DFT results

We ran r2SCAN on ruthenium carbide (Ru36C) (space group P-3m1) (without spin polarization) and found that its enthalpy of formation is 0.0 eV/atom. We ran r2SCAN on M'-GdTaO4 and found that its enthalpy of formation is -3.5 eV/atom.